Computed values

| Formula | Space group | System | Theory | Remark | Result |
|---|---|---|---|---|---|
| PbBi<sub>2</sub>SnO<sub>6</sub> | R3, #146 | - | HSE | without LO-TO splitting | ω<sub>max</sub>(Γ) 592 1/cm |
| Sc<sub>3</sub>GaAlN<sub>5</sub> | R3m, #160 | - | HSE | - | electron effective mass m* 1.84 m_0 |
| BaSrCdCl<sub>6</sub> | Imm2, #44 | - | r²SCAN | doubtful | directionally averaged hole effective mass (harmonic mean) 1.563 m_0 |
| LaRu2GeP | I4mm | - | GGA-PBEsol | - | elastic constant C<sub>33</sub> 169.2 GPa; elastic constant C<sub>44</sub> 86.66 GPa; Poisson's ratio from the Hill-averaged bulk and shear moduli 0.245; longitudinal acoustic velocity (polycrystalline average) 5.466 km/s; speed of sound (shear waves, polycrystal) 3.177 km/s; elastic Debye temperature θ<sub>D</sub> 405.1 K |
| Rb<sub>2</sub>KIrBr<sub>6</sub> | Fm-3m, #225 | - | r²SCAN | - | volume 34.3 A^3/atom |
| RbHS | Cmcm | at 6 GPa | M06-SX | - | theoretical lowest direct band-gap energy E<sub>dir</sub> 4.431 eV |
| Nb3Cu2 | I4/mmm | at 4 GPa | HSE | - | theoretical band gap 0.00 eV |
| Sr<sub>2</sub>CaTe<sub>3</sub> | P-3m1, #164 | - | SCAN | - | formation energy from the elements -1.92 eV per atom |